Calculated properties

formula; case; theory; remark; Si 2p BE shift (zero at the mean line inside defect-free Si) [eV]; initial-state contribution to the Si 2p core-level shift relative to the mean line position inside the defect-free Si [eV]; final-state contribution to the Si 2p core-level shift relative to the mean line inside defect-free Si [eV]
Si(001)–SiO2 interface model 3; "Si atom (bonded to 4 O at 1.60 to 1.65 Å; 4.8 Å from the defect's centre; 3.0 Å into the amorphous SiO2 from the interface) at interstitial H (charge +1; 4.8 Å into the amorphous SiO2 from the interface) in a stack"; PBEsol ΔSCF on HSE06 geometries; "atoms' shifts narrowly missed their lab check; one small model of the interface; the frozen core made Si's shifts 12% too large in test molecules; includes this model's interface dipole"; 4.20; 2.08; 2.12